Computed values

the reaction Mo(CH2CHCH2)Cp(CO)2* → Mo(CH2CHCH2)(CO)2* + (Cp)* on Mo(110) precovered with 4.6 H per nm², 1.75 nm² cell
functional: r²SCAN+rVV10//rev-vdW-DF2
remark: the same calculation in rev-vdW-DF2 missed its lab check on clean surfaces' barriers; DFT didn't follow the whole path; the clean surface's value is doubtful
transition-state destabilisation relative to the clean surface, both energies referenced to the gas (positive = less stable): 0.41 eV

O2(ads) → 2 O(ads) on Rh(111) covered with 2.0 CH2CHCH2 nm⁻², 1.01 nm² cell
functional: r²SCAN+rVV10//rev-vdW-DF2
remark: the same calculation in rev-vdW-DF2 missed its lab check on clean surfaces' barriers; the slab's lower magnetic state isn't used; the clean surface's value is doubtful
transition-state destabilisation relative to the clean surface, both energies referenced to the gas (positive = less stable): -0.19 eV